Computed values

Hf₂Li (I4/mmm) was studied in DFT (PBE), where its density of states N(E) averaged over approximately EF ± 0.2 eV equals 0.564 states/eV per atom and its Fermi velocity averaged over the Fermi surface equals 3.952 10⁵ m/s.